At the r2SCAN level, the (1 0 0) surface of Ag2PO3F [C2/c, No. 15] (terminated by O (out of OF), with P, O, F (out of OF) and Ag beneath) shows an E_surf of 0.53 J/m².